DFT results

Cd5S3Se2 in C2, Ag substituting for Cd (site 1 of 3), 1 in 15 by r²SCAN+D3(BJ) -> theoretical maximum bandgap in the neighbourhood of the Fermi energy 1.221 eV, theoretical HOMO-LUMO energy gap ΔE_HL 0.000 eV
K2PtC6N6 in P-31m by HISS -> theoretical maximum bandgap in the neighbourhood of the Fermi energy 8.214 eV, theoretical HOMO-LUMO energy gap ΔE_HL 8.214 eV